DFT results

Compound, System, Method, Remark, Smallest-magnitude ¹¹B A-tensor principal component [MHz], Intermediate-magnitude principal value of the ¹¹B hyperfine tensor [MHz], Principal ¹¹B hyperfine coupling constant with the largest absolute value [MHz], Core spin-polarisation contribution to the ¹¹B Fermi contact term [MHz]
c-boron nitride, "B-on-N antisite defect, charge +1, spin 1/2, about Cs symmetry, nucleus: B with 4 N at 1.55 to 1.59 Å, 3.85 Å from the atom with the most spin", HSE, the ground state is unsure; in a test radical the isotropic part was over 25% off the all-electron value, 5.79, 6.10, 12.2, -1.65